Simulation summary

Calculations on GaCl3 adsorbed on a full inhibitor layer of (dimethylamino)trimethylsilane (bound by SiMe3(NMe2) + H* → SiC3H9* + C2H7N; 2.5 per nm²) on amorphous HfO2 with 6.7 OH per nm² (1.19 nm² cell) with r2SCAN+rVV10 (remark: one patch of a glass that a learned potential made) yield a shortest Cl–Hf distance between the molecule and the surface (Cl in the molecule, Hf in the surface) of 3.01 Å, a shortest Ga–O distance between the molecule and the surface (Ga in the molecule, O in the surface) of 1.89 Å, a z-position of the precursor Ga relative to the top heavy atom of the undisturbed layer of -2.9 Å and a net molecular charge in the adsorbed state (Bader partitioning) of -0.13 e.